Simulation summary

Formula; Space group; System; Method; Remark; Result
clean m-HfO2(001); -; "surface Hf atom (bonded to 5 O, and to F of the adsorbate; 1.4 Å below the adsorbate-free surface's top heavy atom) beside intact adsorbed CHF3, surface coverage 0.95 nm⁻²"; r2SCAN ΔSCF on r2SCAN+rVV10 geometries; "its lab check passed, but had no case like this; the surface is metastable, as it has a lower form; its calibration, in a metal, may not carry over; a bond of the surface opens; less sure for a transition metal in a compound"; Hf 4f7/2 BE (vs. E_vac of the adsorbate-free surface, one-point calibration to experiment) 22.39 eV
rock salt GaN with Mg on 4.17% of the cation sites and Ta on 2.08% of the cation sites; -; stress-free, one quasi-random Ga45Mg2TaN48 cell; LDA; not checked against measurements; unit-cell edge length a 4.194 Å
(001) SnF4 surface; -; reaction SnBr3* + F* + HBr(g) → SnBr4* + HF(g) at a top Sn atom (originally bonded to 6 F), 1.65 nm² surface cell; r2SCAN+rVV10; "not checked against measurements; a state may be metastable"; ΔE_uptake of the ligand 0.06 eV
SiClCH3(a) → SiCH3(a) + Cl(a) on the Si-terminated (110) face of Mo5Si3; -; -; optB88-vdW//rev-vdW-DF2; the same calculation in rev-vdW-DF2 missed its lab check; activation energy from the adsorbed reactant 0.76 eV
aqueous-phase oxidation of GeH2(SiH3)-SiH3 (a cluster representing SiGe) at the Ge-Si bond by the HO2⁻ ion; -; 1 M etchant, +4 explicit H2O, multi-step oxidation; ωB97M-V/SMD//B3LYP-D4; "this method missed its lab check; ωB97M-V's barriers for Ge and SiGe are far above those from measured etch rates"; "gas-phase electronic contribution to ΔG‡ at 25 °C -79.0 kJ mol⁻¹; solvation contribution to the Gibbs free energy of activation (implicit solvent, 25 °C) 74.7 kJ mol⁻¹; contribution of the zero-point energy change to the free energy of activation at 25 °C 2.9 kJ mol⁻¹; ΔH_therm contribution to ΔG‡(25 °C) 3.4 kJ mol⁻¹; entropic component of the activation free energy (−TΔS, 25 °C) 43.0 kJ mol⁻¹"
zinc-blende SiGe; F-43m; Pd on Si's site, an ordered alloy, net spin 1 μB at charge +1 and 0 μB at charge 0; HSE06 + one-dimensional multiphonon theory; "the same atoms are lower as another defect; the spin is unsure; from an extrapolated curve; such values missed their lab check badly, and real capture can be far faster"; direct NMP hole capture cross section, 450 K, charge state 0 3e-14 cm²
Ni(CH2CHCH2)Cp adsorbed on Ni-terminated δ-Ni2Si(100) (axes b < a < c) precovered with 4.8 I per nm²; -; surface cell area 1.05 nm²; optB88-vdW//rev-vdW-DF2; the same calculation in rev-vdW-DF2 missed its lab check on clean surfaces; energy of formation relative to gaseous CpNi(C3H5) -1.05 eV
interstitial H in amorphous In-Sn-O with an In/Sn atomic ratio of 5/1; -; sample #2 (155 atoms), Fermi level at the CBM, relative to ½H2; HISS; "a learned potential made the glass; not checked against measurements"; "E_f at the most stable site (q = +1) -1.52 eV; energy of formation at the most favourable site (charge -1, only the hydride included at -1) 0.30 eV"
gas-phase dissociative ionization e⁻ + Mn(OH)(hfac) → Mn(OH)⁺ + hfac + 2 e⁻; -; hfac: hexafluoroacetylacetonato; r2SCAN-D4//ωB97X-D3(BJ); not checked against measurements; thermodynamic threshold (T = 0 K) 12.14 eV
the aqueous reaction SiF(SiH3)3 + S(O)2(OH)(OOH) → SiF(SiH3)2(OSiH3) + H2SO4; -; undissociated molecules at 1 mol/L in pure water, no explicit solvent; ωB97M-V/SMD//B3LYP-D4; checked against only a few measurements; "G(products) − G(reactants) at 25 °C -540.0 kJ mol⁻¹; reaction electronic energy -545.1 kJ mol⁻¹"
CTi; Fm-3m, cubic; argon interstitial (Ar_{i}), lowest-energy site, relative to Ar gas; PBEsol on rescaled r2SCAN geometries; "not checked against measurements; the lowest interstitial has a host atom off its site, which may take a high barrier to reach"; "energy of solution ΔE_sol (ZPE not included) 8.84 eV; heat of solution with the ZPE correction calculated in r2SCAN 8.89 eV"
AsGa; -; boron incorporated on the gallium sublattice paired with oxygen incorporated on the arsenic sublattice (B_{Ga}–O_{As}), charge 0, spin 1/2, about C3v symmetry, nucleus: B with 3 As at 2.06 Å, part of the defect and with the most spin; DD-PBE0 on HSE06 geometries; this charge is never the stable one; "¹¹B Fermi contact term A_iso 96.9 MHz; A_dip(¹¹B) (A∥ = A_iso + 2A_dip) 28.7 MHz; nuclear quadrupole coupling constant of ¹¹B 0.39 MHz; local spin population from Voronoi analysis 0.536 electrons"
NTi; Fm-3m, cubic; ordered Al-for-Ti substitution (1 per 8 Ti sites), neutral Ti7AlN8 cell of symmetry Fm-3m, in tension along [100], other stresses relaxed; r²SCAN; -; "Cauchy stress at 1% tensile strain 5.16 GPa; Cauchy stress at 2.5% tensile strain 11.7 GPa; Cauchy stress at 5% tensile strain 20.2 GPa; Cauchy stress at 7.5% tensile strain 26.4 GPa; Cauchy stress at 10% tensile strain 30.5 GPa; Cauchy stress at 12.5% tensile strain 32.7 GPa"
reaction Rh(cod)(Cp)* → Rh(Cp)* + cod* on Rh(111) precovered with 10.2 H per nm²; -; 1.57 nm² cell, cod: 1,5-cyclooctadiene; rev-vdW-DF2; "this method missed its lab check on clean surfaces' barriers; any barrier to entering the layer is left out; DFT didn't follow the whole path"; TS energy vs. gas-phase reactant 0.28 eV
α-cristobalite SiO2(101) with a single-silanol density of 4.9 nm⁻²; -; "reaction Zn-O-H* + Ti(OMe)4 → Zn-O-Ti(OMe)3* + MeOH (next cycle's ligand exchange; following O-H* + ZnMe2 → O-ZnMe* + CH4 and then O-ZnMe* + H2O → O-Zn(OH)* + CH4; the grafted Zn is bonded to one O and one OH of the surface), 1.63 nm² supercell"; r2SCAN+rVV10; -; "TS bond length of the new H-O bond 1.24 Å; TS bond length of the new Ti-O bond 1.93 Å; saddle-point distance R(O···H) of the bond broken in the reaction 1.19 Å; saddle-point distance R(Ti···O) of the bond broken in the reaction 2.04 Å; lower limit on νi of the TS imaginary mode 1000 1/cm"
gaseous HfF2(NH2); -; name: amidodifluorohafnium; binary-encounter-Bethe (BEB) theory on G0W0 levels//ωB97X-D3(BJ); not checked against measurements; "maximum total EI cross section 9.61 Å²; position of the maximum in the electron ionisation cross-section 88 eV"
S3SeZn4; P-43m, cubic; carbon interstitial (C_{i}), ordered alloy; r²SCAN; "the spin is unsure; a lower state may be missing"; on-site magnetic moment of C in the -1 charge state, integrated over the PAW sphere 0.40 μB
Mo-O bond cleavage of cluster MoO2(OH)-OMoO2OH (modelling MoO3) by aqueous oxalic acid; -; 3 additional explicit water molecules, 1 M etchant, pathway in which the metal first binds the incoming group; ωB97M-V/C-PCM//B3LYP-D4; "this method missed its lab check; includes the metal's uptake of water; the metal may hold too few waters; forms with a further bridge, which can be much lower, were left out"; "ΔG of the reactant complex vs. separated reactants (25 °C) 3.0 kJ mol⁻¹; Gibbs free energy change at 25 °C from the separated reactants to transition state 1 (Mo-O bond-forming step) 13.0 kJ mol⁻¹; Gibbs free energy at 25 °C of intermediate Int1 (after the metal binds a new ligand other than water, before bond cleavage) referenced to the infinitely separated reactants -36.9 kJ mol⁻¹; Gibbs free energy change at 25 °C from the separated reactants to the second intermediate, with the bond intact and a new non-water ligand on the metal center -45.3 kJ mol⁻¹; G(TS3, Mo-O breaking) − ΣG(isolated reactants) at 25 °C -13.1 kJ mol⁻¹; G_rel of the product complex (25 °C, reference: infinitely separated reactants) -26.2 kJ mol⁻¹"
the reaction Ni(Cp)* + H* → Ni* + CpH* on Ni(111); -; -; harmonic transition-state theory on optB88-vdW//rev-vdW-DF2; "the same calculation in rev-vdW-DF2 missed its lab check on barriers; the saddle is only one stage's, and another may be higher; DFT didn't follow the whole path"; "log10 k_fwd (s⁻¹ per site, unit coverages) at 200 °C -0.9; log10 k_fwd (s⁻¹ per site, unit coverages) at 300 °C 1.4; log10 k_fwd (s⁻¹ per site, unit coverages) at 400 °C 3.0; log10 of the backward rate constant in site⁻¹ s⁻¹ at 300 °C and unit coverages 9.5"
the reaction (CH3)3CNH2* → (CH3)3CNH* + H* on Mo(110) precovered with 2.9 (CH3)3CN per nm²; -; 1.75 nm² cell; rev-vdW-DF2; "this method missed its lab check on clean surfaces' barriers; the clean surface's cell may differ in width"; transition-state destabilization relative to the clean surface, both energies referenced to the gas (positive = less stable) 1.10 eV
MgO2Zn; Pmc21, orthorhombic; cobalt incorporated on the magnesium sublattice (Co_{Mg}), ordered alloy; DD-RSH-CAM; "a further charge may be stable; this method missed its lab check"; "highest stable defect charge state 3 e; lower end of the stable charge-state range 0.00 e"
Au2InLu2; P4/mbm, tetragonal; -; r²SCAN; "not checked against measurements; the lattice has imaginary phonons at 295 K in one or more functionals"; "Lu s contribution to the projected density of states at the Fermi level 6 %; Lu p contribution to the projected density of states at the Fermi level 3 %; Lu d-state weight in the summed PDOS at EF 56 %; Au s contribution to the projected density of states at the Fermi level 2 %; Au p contribution to the projected density of states at the Fermi level 8 %; Au d-state weight in the summed PDOS at EF 6 %"
A-type La2O3; -; fluorine incorporated on the oxygen sublattice (F_{O}), O site, CN = 6 (La), d_avg = 2.73 Å, M = 0 μB (q = +1), 1 μB (q = 0); HSE06; the host itself traps this carrier about as well; "(+/0) level relative to the valence band maximum 5.00 eV; (+/0) level's depth below the conduction band minimum 0.24 eV"
the reaction H2* → 2 H* on Al-terminated Al3Ti(110) precovered with 21.4 H per nm²; -; 1.4 nm² cell; r2SCAN+rVV10//rev-vdW-DF2; "the same calculation in rev-vdW-DF2 missed its lab check on clean surfaces' barriers; the surface itself rearranges; the barrier may be too high, as the path starts above the reactants' lowest state; the layer rearranges into a higher form than its reference, and a lower one may exist; DFT didn't follow the whole path"; reverse barrier referenced to the products adsorbed separately 1.18 eV
thermal TiSi ALD on Si-terminated TiSi(210) (b < c < a) using a Ti(C6H6)2/SiH2Cl2 pulse sequence; -; doses: 10 Pa for 2 s then 100 Pa for 10 s, with 5 s purges; a mean-field microkinetic model on r2SCAN+rVV10//rev-vdW-DF2 (worse than guessing on published processes); "this model missed its lab check; the model has no sink for the precursor's carbon, so any that stays limits growth; some by-products' volatility is assumed; no growth of TiSi, with solid SiC favoured; that may be false, as this functional puts deposition too far uphill"; "net per-cycle Si growth at 100 °C 0.00 atoms/nm²; net per-cycle Ti growth at 100 °C 0.00 atoms/nm²; net per-cycle Si growth at 200 °C 0.00 atoms/nm²; net per-cycle Ti growth at 200 °C 0.00 atoms/nm²; net per-cycle Si growth at 300 °C 0.00 atoms/nm²; net per-cycle Ti growth at 300 °C 0.00 atoms/nm²"
gaseous AlBr3(OMe2); -; name: tribromo(dimethyl ether)aluminium; G0W0@ωB97X-D3(BJ)//ωB97X-D3(BJ); -; binding energy of occupied level 1, counted from the highest, with levels of like energy grouped 10.1 eV
Si; -; substitutional gallium paired with a nickel interstitial (Ga_{Si}–Ni_{i}), charge 0, spin 1/2, about Cs symmetry, nucleus: Ni with 5 Si at 2.31 to 2.36 Å and 1 Ga at 2.37 Å, part of the defect and with the most spin; DD-PBE0 on HSE06 geometries; -; local spin population from Voronoi analysis 0.251 electrons
Sn_3 cluster on the bare CoSi2(111) surface, Si-Co-Si trilayer termination; -; lowest-energy isomer identified, without surface reaction; RPBE; the same calculation in r2SCAN+rVV10 missed its lab check; "Eb/n relative to isolated adatoms (positive = attractive) -0.56 eV; binding energy of one atom to the rest of the adsorbed cluster, relative to an isolated adatom (positive if bound) -0.38 eV; binding energy per atom relative to free atoms (positive = bound) 3.30 eV"
CuAu-ordered GaAlAs2; P-4m2; Ir on Ga's site, an ordered alloy, with the pure elements as reservoirs; HSE06; "a hybrid suits this metal reservoir poorly; not checked against measurements"; "midgap formation energy 2.52 eV; favored charge state for the Fermi level at the gap center 0.00 e; energy of formation for net charge +2 with the electron chemical potential at the VBM 1.72 eV; energy of formation for net charge +1 with the electron chemical potential at the VBM 1.90 eV; energy of formation for net charge 0 with the electron chemical potential at the VBM 2.52 eV; energy of formation for net charge -1 with the electron chemical potential at the VBM 3.53 eV"
amorphous In-Ga-O with In:Ga = 1:5; -; "Ga atom (with a share of the trapped electrons; neighbours O at 1.85, 1.91 and 1.98 Å; nearest metal Ga at 2.44 Å; 4.99 Å from the defect) at interstitial H (charge -1; as a hydroxyl; nearest metals Ga at 2.6 Å, Ga at 2.6 Å, Ga at 2.7 Å, Ga at 2.8 Å and Ga at 3.0 Å)"; r²SCAN; "a learned potential made the glass; metals trap two of the electrons, and in HSE06 such forms are almost never as stable as charge +1; includes a lasting rearrangement of the glass"; Δns in the atomic sphere relative to the same atom without the defect 0.09
GaPtSc; Pnma, orthorhombic; (110) surface orientation, [001] transport direction, no grain boundaries, purely diffuse surface scattering; r2SCAN + a Boltzmann size-effect model; "not checked against measurements; its bulk resistivity comes from a calculation that missed its lab check"; "ρ_film (5 nm, 295 K) 65.8 μΩ-cm; ρ_film (10 nm, 295 K) 53.5 μΩ-cm; ρ_film (20 nm, 295 K) 47.2 μΩ-cm"
reaction MoOCl4(g) + 3 SiH4(g) → MoSi2(s) + SiCl4(g) + 5 H2(g) + H2O(g); -; -; r2SCAN+rVV10//rev-vdW-DF2; this method missed its lab check, putting depositions too far uphill; "electronic energy of reaction -4.48 eV; thermodynamic driving force as ΔG of reaction at 200 °C, each gas at 1 bar -5.84 eV; thermodynamic driving force as ΔG of reaction at 300 °C, each gas at 1 bar -6.12 eV; thermodynamic driving force as ΔG of reaction at 400 °C, each gas at 1 bar -6.41 eV"